formula  space group  theory  result
Fe2MoO6  P2/c  r²SCAN+U  mass density 4.45 g/cm³
MnMo₂Y  P4/nmm, tetragonal  r²SCAN  cell volume per atom 18.6 A^3/atom
InTbSiO₅  Imma, orthorhombic  r²SCAN  formation energy from the elements -2.84 eV/atom
Ru₂TeO₆  P4₂/mnm, tetragonal  HSE  calculated Eg (direct) 1.77 eV; mass density 7.23 g/cm³
CoCrSi  Pnma, orthorhombic  r²SCAN  maximum local moment m_max 2.72 μ_B; net magnetization 0.00 T; energy of the lowest non-ferromagnetic order relative to the ferromagnetic state -255 meV per magnetic atom
AlAg₅S₄  P2₁, monoclinic  r²SCAN+rVV10  formation energy from the elements -0.36 eV/atom
Mg2SbSe3Br  P-3m1  diffusion Monte Carlo on cohesion (with LDA's fixed nodes, against r²SCAN+rVV10)  DMC correction to the cohesive energy -0.19 eV/atom
GaIn₂FeO₆  Pmma, orthorhombic  r²SCAN+U+rVV10  B0 197 GPa